{"compound": "ScRuSi", "space_group": "Pnma, #62", "system": "averaged over orientations, single crystal with fully diffuse surfaces", "method": "r²SCAN + a Boltzmann size-effect model", "remark": "not checked against measurements; its bulk resistivity comes from a calculation that missed its lab check", "resistivity of a 5 nm wide square wire at 295 K [uOhm cm]": 113, "resistivity of a 10 nm wide square wire at 295 K [uOhm cm]": 96.9, "resistivity of a 20 nm wide square wire at 295 K [uOhm cm]": 89.1, "resistivity of a 50 nm wide square wire at 295 K [uOhm cm]": 84.7}
{"compound": "two-atom system of uncharged Y and Tl in free space", "system": "lowest electronic state found, relative to the separate atoms", "method": "scalar-relativistic ωB97M-V", "remark": "not checked against measurements", "V(r = 0.35 Å) [eV]": 10663.1, "V(r = 0.4 Å) [eV]": 7352.6, "V(r = 0.45 Å) [eV]": 5154.4, "V(r = 0.5 Å) [eV]": 3676.5, "V(r = 0.6 Å) [eV]": 2013.7, "V(r = 0.7 Å) [eV]": 1184.3}
{"compound": "gas-phase dissociative ionization e⁻ + GaH2Ph → GaHPh + H⁺ + 2 e⁻", "method": "B2GP-PLYP-D3(BJ)//ωB97X-D3(BJ)", "remark": "not checked against measurements", "thermochemical threshold at 0 K [eV]": 16.97}
{"compound": "aqueous cleavage of the Si-O bond of Si(OH)F2-OSiH3 (a cluster model of SiO2) by water (helped by NH4⁺)", "system": "3 further explicit waters, etchant at 1 mol/L, associative path", "method": "ωB97M-V/C-PCM//B3LYP-D4", "remark": "this method missed its lab check; the change with temperature is unreliable", "decadic logarithm of the Eyring–Polanyi rate per bond in s⁻¹ at 80 °C with etchant at 1 mol dm⁻³": 2.6}
{"compound": "a-InGaZnO (In:Ga:Zn = 1:3:2)", "system": "O atom (bonded to 1 In, 1 Ga and 1 Zn at 1.82 to 2.09 Å), defect-free, quenched sample 2", "method": "HSE06 on r²SCAN geometries", "remark": "such values missed their lab check; a learned potential made the glass", "¹⁷O NMR quadrupolar coupling parameter C_Q [MHz]": 5.53}
{"compound": "a-InGaZnO (In:Ga:Zn = 5:1:3)", "system": "O atom (bonded to 3 In; to 4 In without the defect; 2.39 Å from the defect) at an O vacancy holding one H (charge +1; as H on metal; the missing O was bonded to 3 In and 1 Zn; nearest metals In at 1.9 Å, In at 2.5 Å, In at 2.5 Å, Zn at 2.6 Å and In at 3.3 Å)", "method": "DFT (r2SCAN)", "remark": "such values missed their lab check; a learned potential made the glass; includes a lasting rearrangement of the glass", "¹⁷O NMR quadrupolar coupling parameter C_Q [MHz]": 4.43, "electric field gradient asymmetry parameter": 0.79}
{"compound": "4H-SiC", "system": "V_Si-Mg_Si, 4H polytype, charge +1, spin 3/2, on the quasi-cubic site of Si and the quasi-cubic site of Si, about C1 symmetry, nucleus: Si with 4 C at 1.85 to 1.90 Å, 1.85 Å from the atom with the most spin", "method": "DD-PBE0 on HSE06 geometries", "remark": "a state with opposed spins is lower; the ground state is unsure", "local spin population from Voronoi analysis [electrons]": 0.017}
{"compound": "the Mo vacancy on bcc Mo(111)", "system": "in a larger cell of 135 sites, ideal cut", "method": "RPBE", "remark": "not checked against measurements; this ideal face wouldn't be stable in equilibrium", "formation energy relative to the bulk [eV]": 0.40}
{"compound": "the first transition state in the aqueous oxidation of the Si-P bond of SiH2(OH)-PH2 (a cluster model of phosphorus-doped silicon) by H2O2", "system": "3 further explicit waters, etchant at 1 mol/L, multistep oxidation; at this point: Si-O forms and H transfer", "method": "B3LYP-D4/C-PCM", "Si–P_LG distance (LG: leaving group) [Å]": 2.301, "magnitude of the imaginary wavenumber [1/cm]": 446, "silicon–oxygen separation along the forming bond [Å]": 1.987, "attack angle relative to the bond to the leaving group [deg]": 83}
{"compound": "face-centred cubic aluminum (111) with 8.1 × 10¹⁸ fluorine atoms per m², deposited randomly and annealed", "system": "mean of 2 samples, 111 Å² surface cell", "method": "DFT (r2SCAN)", "remark": "not checked against measurements", "share of surface-reflected electrons that conserve k∥": 0.36, "fraction of electron reflection that is interband": 0.09}
{"compound": "the gas-phase ion-pair formation e⁻ + Si(vinyl)Cl2 → SiCl2⁻ + C2H3⁺ + e⁻", "method": "B2GP-PLYP-D3(BJ)//ωB97X-D3(BJ)", "remark": "not checked against measurements", "thermochemical threshold at 0 K [eV]": 9.84}
{"compound": "clean Ru(0001) surface", "system": "methoxo(methyl)bis(methylcyclopentadienyl)hafnium adsorbed on a full inhibitor layer of butylphosphonic acid (bound by BuPO3H2 → PC4H10O3* + ½ H2; 5.7 per nm²), 1.57 nm² cell", "method": "transition-state theory on optB88-vdW//r²SCAN+rVV10", "remark": "not checked against measurements; the reference layer relaxed to a lower form; with estimated vibrations", "decadic logarithm of the molecular desorption rate constant in s⁻¹ at 150 °C": 9.3, "decadic logarithm of the molecular desorption rate constant in s⁻¹ at 250 °C": 11.2, "decadic logarithm of the molecular desorption rate constant in s⁻¹ at 350 °C": 12.4}
{"compound": "m-HfO2", "system": "Ti_i, charge +3, spin 1/2, about C1 symmetry, nucleus: Hf with 7 O at 2.00 to 2.29 Å, 3.17 Å from the atom with the most spin", "method": "hybrid DFT (HSE06)", "remark": "hardly checked against measurements for such a metal; the isotropic part lacks core polarization", "¹⁷⁷Hf isotropic hyperfine parameter a_iso [MHz]": 10.6, "dipolar ¹⁷⁷Hf hyperfine coupling constant T (A∥ = a_iso + 2T) [MHz]": 0.37}
{"compound": "gas-phase negative ion formation via e⁻ + IrH3 → IrH2 + H⁻", "method": "CCSD(T)//ωB97X-D3(BJ)", "remark": "not checked against measurements", "thermochemical threshold at 0 K [eV]": 2.50}
{"compound": "two-atom system of uncharged N and Ga in free space", "system": "lowest electronic state found", "method": "scalar-relativistic r²SCAN", "highest occupied one-electron energy level at an internuclear separation of 1.5 Å [eV]": -6.36, "highest occupied one-electron energy level at an internuclear separation of 1.6 Å [eV]": -6.13}
{"compound": "the gas-phase dissociative ionization e⁻ + GaH2Me → GaH2 + CH3⁺ + 2 e⁻", "method": "r²SCAN-D4//ωB97X-D3(BJ)", "remark": "not checked against measurements", "thermochemical threshold at 0 K [eV]": 13.13}
{"compound": "gas-phase negative ion formation via e⁻ + NiF3 → NiF2 + F⁻", "method": "ωB97M-V//ωB97X-D3(BJ)", "remark": "not checked against measurements", "thermochemical threshold at 0 K [eV]": -1.54}
{"compound": "Ir", "space_group": "Fm-3m, #225", "system": "in tension along [111], other stresses relaxed", "method": "DFT (r2SCAN)", "small-strain Young's modulus [GPa]": 670}
{"compound": "H_i defect in amorphous In-Ga oxide, cation ratio In:Ga = 1:1", "system": "180-atom sample no. 3", "method": "HISS + transition-state theory with r²SCAN prefactors", "remark": "a learned potential made the glass; the activation energy is too high, to judge by measurements; the highest saddle's energy is only estimated", "effective activation energy of defect diffusion, charge state +1, 100 to 400 °C [eV]": 1.40, "log10 of the Arrhenius prefactor of the diffusivity in cm²/s for charge +1 between 100 and 400 °C": -0.7}
{"compound": "gaseous Ta(NEt)Cl3", "system": "name: trichloro(ethylimido)tantalum", "method": "ωB97M-V//ωB97X-D3(BJ)", "N 2p AO contribution to the ionized MO (vertical ionization) [%]": 51, "Cl 3p AO contribution to the ionized MO (vertical ionization) [%]": 16, "Ta 5d AO contribution to the ionized MO (vertical ionization) [%]": 16, "H 1s AO contribution to the ionized MO (vertical ionization) [%]": 10, "C 2p AO contribution to the ionized MO (vertical ionization) [%]": 5, "r_rms of the orbital vacated on vertical ionisation [Å]": 1.8}
{"compound": "methylated a-SiO2 (SiOCH model) with 2.8 Si-CH3 and 1.4 OH per nm²", "system": "reaction OH* + OctSH → C8H17S* + H2O (OctSH = 1-octanethiol), 2.90 nm² cell, gas at 10 Pa", "method": "transition-state theory on rev-vdW-DF2//r²SCAN+rVV10", "remark": "this method missed its lab check on sticking probabilities; one patch of a glass that a learned potential made; the slab may have a lower form", "k_B T² d ln k/dT for the reaction from the adsorbed state at 250 °C [eV]": 1.46, "log10 k_fwd (k_fwd in s⁻¹, adsorbed reactant) at 250 °C": -2.9, "log10 of the backward rate constant (s⁻¹) at 250 °C": 6.2, "log10 of the reaction probability per impingement at T = 250 °C": -14.7}
{"compound": "gaseous ZrOBr2", "system": "name: dibromooxozirconium", "method": "ωB97M-V//ωB97X-D3(BJ)", "E(cation, optimized) − E(cation, neutral geometry) [eV]": -0.87, "anion relaxation energy (E_relaxed − E_neutral geometry) [eV]": -0.16}
{"compound": "Si", "system": "C_i-In_Si, charge 0, spin 1/2, about Cs symmetry", "method": "PBEsol on HSE06 geometries", "remark": "sensitive to the k-mesh", "net unpaired spin on all carbon atoms combined [electrons]": 0.21, "net unpaired spin on all indium atoms combined [electrons]": 0.01, "net unpaired spin on all silicon atoms combined [electrons]": 0.79}
{"compound": "aqueous conversion of [Hf(C3H2O4)(OH)3(H2O)]⁻ (distorted octahedral, singlet, ligand bound by 2 carboxyl O) to [Hf(C3H2O4)(OH)3]⁻ (trigonal bipyramidal, singlet, ligand bound by 2 carboxyl O)", "system": "balanced by liquid water; ligand, in any protonation state: malonate", "method": "LC-ωPBE-D3(BJ)/SMD//B3LYP-D4 with no outer waters", "remark": "not checked against measurements", "standard-state Gibbs free energy change (25 °C) [kJ/mol]": 15.6}